interstitial O near the interface of monoclinic HfO2(001) on amorphous SiO2, 5.2 Å into the amorphous SiO2 from interface 2, bonded to 1 O + 2 Si at charge +1, bonded to 2 Si at charge -2; HSE06 (remark: one site in one model; a metastable level; the defect moves or rebonds away from this site; not converged with the cell's size; this method missed its lab check; includes rebonding); vertical level above valence band of monoclinic HfO2 (charge -1 to -2): 4.63 eV; relaxation energy after the vertical transition (charge -1 to -2): 2.75 eV; vertical level above valence band of monoclinic HfO2 (charge -2 to -1): 0.46 eV; relaxation energy after the vertical transition (charge -2 to -1): 1.41 eV; mass-weighted displacement ΔQ between the charge states (-1/-2): 9.3 amu^½ Å